Simulation summary

When V_O near an interface of HfO₂/SiO₂/Si(110) (0.5 Å into the amorphous SiO2 from interface 1, the upper (110) face of Si against SiO2, total charge 0, reaction: Si-Si + H2O → Si-OH + H-Si) is calculated with HISS (remark: one path at one site in one model; not checked against measurements), the energy of the initial state relative to the neutral site alone and H2O in the gas is 0.00 eV and the energy of the final state relative to the neutral site alone and H2O in the gas is -0.74 eV. When a regular Hf-O bond near the interface of orthorhombic Hf0.5Zr0.5O2(100) on amorphous Al2O3 (0.0 Å into the amorphous Al2O3 from interface 1, total charge 0, reaction: among the atoms of Hf-O + H2O, a step that breaks Al-O, Al-O, Al-O and O-H and forms Zr-O, Hf-O, Al-O, Al-O, Al-O and O-H) is calculated with HSE (remark: one path at one site in one model; not checked against measurements), the energy of the initial state relative to the neutral site alone and H2O in the gas is 0.03 eV and the energy of the final state relative to the neutral site alone and H2O in the gas is 0.06 eV. We ran HSE on a regular Si-O bond near the interface of HfO2/SiO2 on Si0.75Ge0.25(001) strained to Si (1.7 Å into the amorphous SiO2 from interface 1, the upper (001) face of Si0.75Ge0.25 against SiO2, total charge 0, reaction: among the atoms of Si-O + H2O, a step that breaks Hf-O and O-H and forms O-H and Si-O) (remark: one path at one site in one model; an end point may not be fully relaxed; not checked against measurements) and found that its energy of the initial state relative to the neutral site alone and H2O in the gas is -1.46 eV and its energy of the final state relative to the neutral site alone and H2O in the gas is 0.95 eV. When a regular Ga-O bond near the interface of SiO2 on the polar faces of GaN (0.0 Å into the GaN from interface 1, the Ga face, (0001), of GaN against SiO2, total charge 0, reaction: Ga-O + H2O → Ga-OH + H-O) is calculated with r²SCAN (remark: one path at one site in one model; not checked against measurements), the energy of the initial state relative to the neutral site alone and H2O in the gas is -1.49 eV and the energy of the transition state relative to the neutral site alone and H2O in the gas is -1.36 eV. When an O-site vacancy near the SiO₂ (nitrided)/SiC (4H, polar faces) interface (2.1 Å into the amorphous SiO2 from interface 1, the Si face, (0001), of 4H-SiC against nitrided SiO2, total charge 0, reaction: Si-Si + H2O → Si-OH + H-Si) is calculated with RPBE (remark: one path at one site in one model; not checked against measurements), the energy of the initial state relative to the neutral site alone and H2O in the gas is -0.01 eV, the energy of the transition state relative to the neutral site alone and H2O in the gas is 0.77 eV and the energy of the final state relative to the neutral site alone and H2O in the gas is -1.50 eV. When V_O near the SiO₂/Si₀.₅Ge₀.₅(001) interface, Si₀.₅Ge₀.₅ strained to Si (0.9 Å into the Si0.5Ge0.5 from interface 1, total charge 0, reaction: Si-Si + H2O → Si-OH + H-Si) is calculated with r2SCAN+rVV10 (remark: one path at one site in one model; the bonds that change differ from those named; the reactants have a lower arrangement; not checked against measurements), the energy of the initial state relative to the neutral site alone and H2O in the gas is -0.32 eV.